| Crystal | System | Functional | Remark | Result |
|---|---|---|---|---|
| Ru(Me-amd)2(CO)2 adsorbed on Ru(10-15) | Me-amd: N,N'-dimethylacetamidinate | optB88-vdW//rev-vdW-DF2 | the same calculation in rev-vdW-DF2 missed its lab check; some starts fell apart, so it may be short-lived | ΔE_ads (negative for stable adsorption) -5.54 eV; E_form (ref. Ru(s), CH₄(g), NH₃(g), H₂O(g), H₂(g)) 7.14 eV |
| Cu(acac)2 adsorbed on Al-terminated θ-CuAl2(001) precovered with 1.1 acac per nm² | 1.83 nm² cell, acac: acetylacetonate | RPBE//rev-vdW-DF2 | the same calculation in rev-vdW-DF2 missed its lab check on clean surfaces; it may split as it lands | ΔE_ads (negative for stable adsorption) -1.91 eV |
| Pt(MeCp)Me3 adsorbed on Si0.5Ge0.5(100), with OH on each dimer's Si and H on its Ge, on alternate sides of the row | molecular adsorption, coverage 0.82 nm⁻² | ωB97M-V//r²SCAN+rVV10 | not checked against measurements; one random arrangement of the alloy | binding energy to the surface (negative if bound) -0.83 eV |
| V(NEtMe)4 adsorbed on hydroxylated α-Al2O3(0001), with 15.3 bridging OH per nm² | molecular adsorption, coverage 0.73 nm⁻² | ωB97M-V//r²SCAN+rVV10 | not checked against measurements | binding energy to the surface (negative if bound) -1.07 eV |
| NH₃/RhAl(110) with mixed Al/Rh termination | - | rev-vdW-DF2 | this method missed its lab check | ΔE_ads (negative for stable adsorption) -0.88 eV |
| NHNH/W(110) adsorption system | - | r²SCAN+rVV10//rev-vdW-DF2 | the same calculation in rev-vdW-DF2 missed its lab check | ΔE_ads (negative for stable adsorption) -4.24 eV; ΔEf [NH₃(g)/H₂(g) reference] -0.67 eV |
| AsH₃ adsorbed at the fluorinated (1̄11) face of monoclinic ZrO₂, 18.0 F per square nanometre | molecular adsorption, coverage 0.75 nm⁻² | HSE06-D3//r²SCAN+rVV10 | not checked against measurements; the surface is metastable, as it has a lower form; a bond of the surface opens | binding energy to the surface (negative if bound) -0.70 eV |
| MoOI₃ adsorbed on O-precovered Mo(110) with 8.0 O atoms per nm² | A = 1.12 nm² | r²SCAN+rVV10//rev-vdW-DF2 | the same calculation in rev-vdW-DF2 missed its lab check on clean surfaces; the layer rearranges into a higher form than its reference, and a lower one may exist | ΔE_ads (negative for stable adsorption) -5.08 eV |
| SiMe3(NMe2) adsorbed on amorphous SiO2 with 4.1 Si-CH3 per nm² | molecular adsorption, coverage 0.69 nm⁻² | CCSD(T)-corrected RPA+rSE//r²SCAN+rVV10 | not checked against measurements; one small patch, and a learned potential made the glass | binding energy to the surface (negative if bound) -0.54 eV |
| CH3CCH adsorbed on Ir(111) | - | r²SCAN+rVV10//rev-vdW-DF2 | the same calculation in rev-vdW-DF2 missed its lab check | ΔE_ads (negative for stable adsorption) -3.38 eV; ΔEf [CH₄(g)/H₂(g) reference] 1.92 eV |
| 1,3-dimethylimidazol-2-ylidene adsorbed on 4H-SiC(0001), with one OH on each top Si atom | molecular adsorption, coverage 1.02 nm⁻² | HSE06-D3//r²SCAN+rVV10 | not checked against measurements; an idealized termination; at best metastable, as a reacted form is lower in r2SCAN+rVV10 | binding energy to the surface (negative if bound) -0.73 eV |
| HCl on C(111):H (diamond, one H per topmost C) | molecular adsorption, coverage 1.14 nm⁻² | ωB97M-V//r²SCAN+rVV10 | not checked against measurements | binding energy to the surface (negative if bound) -0.14 eV |